When delta-WN (P-6m2) (+3% biaxial strain in the (0001) plane) is calculated with PET-MAD-S 1.6 (machine-learned potential), the E(ε) − E(0) is 27.29 meV/atom and the ⟨σ∥⟩ (tension positive) is 13.79 GPa.
We ran MACE-MPA-0 (machine-learned potential) on CoNi3GeSi3 (Pm, No. 6) (+4.5% shear, axes [100] and [010]) and found that its E(ε) − E(0) is 9.528 meV/atom and its shearing stress is 5.487 GPa.
We ran DFT-PBEsol on ZnI2O6 (P2_1, No. 4) (biaxially strained by +0.75% in the (001) plane) and found that its E(ε) − E(0) is 0.131 meV/atom and its ⟨σ∥⟩ (tension positive) is 0.447 GPa.
When rhombohedral double perovskite Ba2BiTaO6 (biaxially strained by +2% in the (0001) plane) is calculated with DFT-PBEsol, the E(ε) − E(0) is 8.695 meV/atom and the ⟨σ∥⟩ (tension positive) is 4.607 GPa.
When Y2Se2HI (Pmm2, No. 25) (biaxially strained by +3% in the (010) plane) is calculated with DFT-PBEsol, the E(ε) − E(0) is 10.66 meV/atom and the ⟨σ∥⟩ (tension positive) is 2.355 GPa.
When Ti7V (P-6m2, No. 187) (+2% biaxial (0001) strain at constant perpendicular cell length) is calculated with MACE-MPA-0 (machine-learned potential), the E(ε) − E(0) is 12.82 meV/atom and the ⟨σ∥⟩ (tension positive) is 5.879 GPa.
When NaAlTe2 (I4/mcm, No. 140) (-1.5% biaxial (001) strain at constant perpendicular cell length) is calculated with DFT-PBEsol, the E(ε) − E(0) is 2.844 meV/atom and the ⟨σ∥⟩ (tension positive) is -0.947 GPa.
We ran Stillinger-Weber (force field) on CdZnS2 (R3m, No. 160) (-3% biaxial (0001) strain at constant perpendicular cell length) and found that its E(ε) − E(0) is 23.37 meV/atom and its ⟨σ∥⟩ (tension positive) is -5.640 GPa.